First-principles data

r2SCAN+U run on Bi4Fe3O12 [I-43d] finished: net spin moment = 0.00 μB/atom
DFT (r2SCAN) run on LaAlZrO5 [P4/nmm] finished: crystal density = 5.59 g/cm3, energy relative to the most stable decomposition products = 206 meV atom⁻¹, cohesion energy = 6.88 eV atom⁻¹
DFT (r2SCAN) run on NiAs-type CuSn [P63/mmc] finished: shear elastic modulus = 41.8 GPa, Young's modulus of elasticity = 109 GPa
r2SCAN+U run on Mn2MoO6 [P-1] finished: computed minimum direct band gap = 1.68 eV
DFT (r2SCAN) run on (01-12)-oriented CaNbO3 surface [R3c] finished: surface energy = 1.22 J m⁻²
r2SCAN+rVV10 run on Au2SbO3 [Pmmm] finished: mean atomic volume = 14.7 Å3/atom
hybrid DFT (HSE06) run on LiY2O2N [R3m] finished: computed minimum direct band gap = 4.03 eV, computed band gap including spin-orbit coupling = 3.58 eV
r2SCAN+rVV10 run on Nb2VSe8S [P21/m] finished: ΔE_f = -0.75 eV atom⁻¹